DFT results

At the r2SCAN+rVV10 level, an N atom (bonded to 2 H and C, and to Si of the surface; donating an H bond to O) of intact adsorbed (3-aminopropyl)triethoxysilane on amorphous SiO2 after drying, with 1.4 free OH/nm² and exposed, strained Si centers (coverage 0.69 per nm²) (remark: one small patch, and a learned potential made the glass; the surface is metastable, as it has a lower form) shows a length of the shortest nitrogen–hydrogen bond of 1.02 angstrom, a longest N–H bond length of 1.03 angstrom, a N–C bond length of 1.49 angstrom, an interatomic distance of the N-Si bond (adsorbate to substrate) of 1.89 angstrom, a H···O distance of the donated hydrogen bond of 1.98 angstrom and a Δz above the uppermost heavy atom of the adsorbate-free surface of 0.3 angstrom.